Computed values

1. SiH3 overlayer on ScSi(010) (mixed Sc/Si termination, c < a < b), A = 1.16 nm²: r²SCAN+rVV10//rev-vdW-DF2 (remark: not checked against measurements; at best metastable in rev-vdW-DF2) integral formation energy per adsorbate at 8.6 nm⁻², SiH4(g)/H2(g) references -0.30 eV
2. an adlayer of Cp on Mo(111), 1.55 nm² cell: rev-vdW-DF2 (remark: not checked against measurements; lies above a mixture of thinner and denser layers in rev-vdW-DF2) integral formation energy per adsorbate at 3.2 nm⁻², CH4(g)/H2(g) references 4.29 eV
3. Ni/Si-terminated NiSi(111) bearing a Cp adlayer, A = 1.54 nm²: RPBE//rev-vdW-DF2 (remark: not checked against measurements; a forced packing, past saturation) integral formation energy per adsorbate at 4.5 nm⁻², CH4(g)/H2(g) references 7.22 eV, integral formation energy per adsorbate at 5.2 nm⁻², CH4(g)/H2(g) references 7.61 eV
4. an adlayer of CoCp on Co/Si-terminated CoSi2(110), 1.21 nm² cell: r²SCAN+rVV10//rev-vdW-DF2 (remark: not checked against measurements; lies above a mixture of thinner and denser layers in rev-vdW-DF2) average formation energy per adsorbate at a coverage of 4.1 nm⁻², relative to bulk Co and gas-phase CH4 and H2 5.93 eV
5. iodine adatom layer on the silicon-terminated NiSi2(111) surface, A = 1.15 nm²: RPBE//rev-vdW-DF2 (remark: not checked against measurements) mean energy of formation per adsorbate from I2(g) at 6.1 per nm² -0.71 eV, mean energy of formation per adsorbate from I2(g) at 6.9 per nm² -0.64 eV, mean energy of formation per adsorbate from I2(g) at 7.8 per nm² -0.59 eV
6. an adlayer of atomic Ru on Ru/Si-terminated CsCl-type RuSi(110), 0.97 nm² cell: rev-vdW-DF2 (remark: not checked against measurements; the program warned about an electronic state) adsorbate formation energy averaged over the layer, 16.5 nm⁻², taking Ru(s) as the zero of energy for Ru 0.70 eV
7. adlayer of MoCp on Si-terminated Mo3Si(110), A = 1.35 nm²: rev-vdW-DF2 (remark: not checked against measurements; at best metastable in rev-vdW-DF2; lies above a mixture of thinner and denser layers in rev-vdW-DF2) average formation energy per adsorbate at a coverage of 3.7 nm⁻², relative to bulk Mo and gas-phase CH4 and H2 5.09 eV
8. surface-bound CH3O on the mixed Al/Co-terminated (110) plane of CoAl, A = 0.91 nm²: RPBE//rev-vdW-DF2 (remark: not checked against measurements; the surface itself rearranges) mean formation energy per adsorbate at 9.9 per nm², referenced to CH4(g), H2O(g) and H2(g) 1.37 eV
9. layer of atomically adsorbed oxygen on the (131) face of C54 TiSi2 terminated by Si and Ti (indexed with a < b < c), A = 1.11 nm²: RPBE//rev-vdW-DF2 (remark: not checked against measurements; the surface itself rearranges; at best metastable in rev-vdW-DF2; may be far too high, as forms that rebuild the surface were set aside) mean energy of formation per adsorbate from O2(g) at 16.3 per nm² -3.33 eV
10. BH on Ir(111), A = 1.03 nm²: optB88-vdW//rev-vdW-DF2 integral formation energy per adsorbate at 15.5 nm⁻², BH3(g)/H2(g) references -1.91 eV, integral formation energy per adsorbate at 17.4 nm⁻², BH3(g)/H2(g) references -1.68 eV, integral formation energy per adsorbate at 21.3 nm⁻², BH3(g)/H2(g) references -1.34 eV, integral formation energy per adsorbate at 23.3 nm⁻², BH3(g)/H2(g) references -1.17 eV
11. adlayer of (CH3)3CN on the Al termination of Al3Ta(110), A = 1.86 nm²: r²SCAN+rVV10//rev-vdW-DF2 (remark: not checked against measurements) mean formation energy per adsorbate at 4.3 per nm², referenced to CH4(g), NH3(g) and H2(g) 2.60 eV
12. layer of N* adatoms on Si-terminated TiSi(210) (axis convention b < c < a), A = 0.97 nm²: RPBE//rev-vdW-DF2 (remark: not checked against measurements) mean energy of formation per adsorbate from N2(g) at 1.0 per nm² -0.73 eV, mean energy of formation per adsorbate from N2(g) at 4.1 per nm² -0.72 eV, mean energy of formation per adsorbate from N2(g) at 6.2 per nm² -0.63 eV, mean energy of formation per adsorbate from N2(g) at 8.2 per nm² -0.57 eV
13. an adlayer of atomic F on Si-terminated TaSi2(10-12), 1.53 nm² cell: optB88-vdW//rev-vdW-DF2 (remark: not checked against measurements; the surface itself rearranges; at best metastable in rev-vdW-DF2; lies above a mixture of thinner and denser layers in rev-vdW-DF2) mean energy of formation per adsorbate from F2(g) at 13.8 per nm² -3.93 eV
14. layer of C adatoms on the (111) surface of Ni, A = 0.85 nm²: r²SCAN+rVV10//rev-vdW-DF2 (remark: not checked against measurements; the surface itself rearranges; its magnetic state may differ from rev-vdW-DF2's; may be far too high, as forms that rebuild the surface were set aside; the thin slab's top layer has slid) integral formation energy per adsorbate at 13.0 nm⁻², CH4(g)/H2(g) references 2.06 eV
15. NH2 on Ru(10-15), A = 1.35 nm²: rev-vdW-DF2 integral formation energy per adsorbate at 13.3 nm⁻², NH3(g)/H2(g) references -0.33 eV, integral formation energy per adsorbate at 14.8 nm⁻², NH3(g)/H2(g) references -0.17 eV
16. atomic F adsorbed on Si-terminated RhSi(011) (MnP structure type, axes b < a < c), A = 1.58 nm²: optB88-vdW//rev-vdW-DF2 (remark: not checked against measurements) mean energy of formation per adsorbate from F2(g) at 0.6 per nm² -4.38 eV, mean energy of formation per adsorbate from F2(g) at 2.5 per nm² -4.35 eV, mean energy of formation per adsorbate from F2(g) at 5.1 per nm² -4.28 eV